DFT results

Compound  System  Theory  Remark  Energy of the equally strained crystal that it was cut from relative to the bulk monoclinic (P21/c) phase without strain [meV per cation]
free-standing cubic (P-43m) ZrO<sub>2</sub>(111) slab with 5 cation layers  at -6% biaxial strain, bare, held to its symmetry  LDA on r2SCAN+rVV10 geometries  not checked against measurements  208.9
vacuum-separated HfO<sub>2</sub> (111) slab containing 5 cation planes and constructed from the non-centrosymmetric orthorhombic structure (space group Pca2_1)  polar axis c, at -3% biaxial strain, bare, faces named by its polarization as cut  r2SCAN+rVV10  not checked against measurements  132.2